DFT results

r2SCAN run on S3 Si1 Y1 (P21/c) finished: formation enthalpy = -1.52 eV atom⁻¹
r2SCAN run on Ga1 La1 Mg2 N1 (Cmcm) finished: gallium 4p occupation number per atom = 3.3, Ga 4p-band center vs. EF (occupied states) = -1.85 eV, nitrogen 2p occupation number per atom = 4.4, N 2p-band center vs. EF (occupied states) = -2.90 eV